Computed values

Compound, Case, Method, Remark, Tilt of the tails from the surface normal [degrees]
Au(111) (clean surface), "ordered monolayer of the alcohol C10H5F17O (R-OH → RO* + ½ H2, R = 1H,1H,2H,2H-perfluorodecyl), 3.43 molecules per square nanometre, with 1 in the computational cell", rev-vdW-DF2, this kind of calculation missed its lab check; such tilts were far too large; without the herringbone reconstruction, 36
bare monoclinic ZrO2(-111), "ordered monolayer of the thiol C11H24OS (R-SH → RS* + H*, R = 11-hydroxyundecyl, H* on a surface anion), 2.25 molecules per nm², 1 per cell", rev-vdW-DF2, this kind of calculation missed its lab check; such tilts were far too large, 67